First-principles data

Zn4Ta2O9 [P-3c1] (+3% biaxial strain in the (10-10) plane, other dimensions held) was studied in LDA (remark: doubtful), where its hole effective mass mh* harmonically averaged over directions equals 1.512 m₀ and its E_strain equals 21.93 meV atom⁻¹. HfZrSi2O8 [I-4] (-2% uniaxial strain along [001]) was studied in PBE (remark: doubtful), where its hole effective mass mh* harmonically averaged over directions equals 1.430 m₀. Ti3ZrO8 [No. 8] (under biaxial strain of +2% in the (010) plane) was studied in PBEsol, where its hole effective mass mh* harmonically averaged over directions equals 2.707 m₀, its E_strain equals 7.690 meV atom⁻¹ and its average in-plane normal stress (+ tensile, − compressive) equals 4.931 GPa. AlCu2ScO4 [No. 10] was studied in PBE (remark: doubtful), where its hole effective mass mh* harmonically averaged over directions equals 1.260 m₀. Within r2SCAN, SnSi2O6 [No. 15] (remark: doubtful) is found to have a hole effective mass mh* harmonically averaged over directions of 3.643 m₀. A 2D slab of Al2SeS (keeping the Ga2SeS lattice) was studied in r2SCAN, where its hole effective mass mh* harmonically averaged over directions equals 2.359 m₀. Within PBE+D3(BJ), MoW3Se8 [No. 44] (under biaxial strain of -2.25% in the (010) plane) (remark: doubtful) is found to have a hole effective mass mh* harmonically averaged over directions of 1.034 m₀. A 2D slab of InS (in-plane εxx = εyy = +1%) was studied in rSCAN, where its hole effective mass mh* harmonically averaged over directions equals 0.514 m₀. SnGe3Se4 [No. 6] (strained +2.25% in shear between [010] and [001]) was studied in LAK, where its hole effective mass mh* harmonically averaged over directions equals 0.347 m₀. Within PBE, CaSrO2 [No. 166] is found to have a hole effective mass mh* harmonically averaged over directions of 0.868 m₀, a Hill shear modulus of 64.71 GPa, a Young's modulus (Voigt–Reuss–Hill average) of 158.4 GPa, an elastic modulus C11 of 179.0 GPa and an elastic modulus C12 of 53.60 GPa. A sheet of YInS2Cl2 was studied in PBE (remark: doubtful), where its hole effective mass mh* harmonically averaged over directions equals 1.315 m₀. Within PBE+D3(BJ), Cu7KO4 [No. 12] is found to have a hole effective mass mh* harmonically averaged over directions of 1.087 m₀. Within revPBE+D3(BJ), In4SeS3 [No. 156] is found to have a hole effective mass mh* harmonically averaged over directions of 0.237 m₀. In experiments on unstrained TiO2 (anatase, I41/amd), the hole mass is 0.8 m_e. Within r2SCAN, TiO2 [No. 154] ([1-100] axis strained by +1.6%, remaining dimensions unchanged) (remark: doubtful) is found to have a hole effective mass mh* harmonically averaged over directions of 1.747 m₀. PbSnO3 [No. 38] (under biaxial strain of -3.6% in the (001) plane) was studied in GLLB-SC, where its hole effective mass mh* harmonically averaged over directions equals 0.799 m₀. SnGeN2 [Ima2] (+1% biaxial strain in the (001) plane) was studied in PBE+D3, where its hole effective mass mh* harmonically averaged over directions equals 0.639 m₀.